Compound; Space group; Theory; Shear modulus [GPa]; Young's modulus [GPa]
O4SbSc; Pnc2, No. 30; r²SCAN+rVV10; 86; 224